Calculated properties

According to LAK on r²SCAN geometries, an In atom (bonded to 5 O and 1 H; to 6 O without the defect; 2.36 Å from the defect) at an O vacancy holding one H (charge +1; as H on metal; the missing O was bonded to 3 In and 1 Ga; nearest metals In at 2.0 Å, In at 2.4 Å, Ga at 2.5 Å, In at 2.6 Å and In at 2.8 Å) in amorphous InGaO_x (In/Ga = 3/1) (remark: such values missed their lab check, which had only other elements; a learned potential made the glass; includes a lasting rearrangement of the glass) has a C_Q(¹¹⁵In) of 243 MHz.
According to HSE06 ΔSCF, an O atom (bonded to 3 Al at 1.83 to 1.87 Å; 2.4 Å from the defect's centre; 4.7 Å into the amorphous Al2O3 from the interface) at an O vacancy (charge +2; 3.7 Å into the amorphous Al2O3 from the interface) in a stack of amorphous SiO2 with an amorphous Al2O3 overlayer (remark: atoms' shifts narrowly missed their lab check; one small model of the interface; includes a wider rearrangement of the stack) has an O 1s CLS vs. the same atom with the defect absent of 1.06 eV.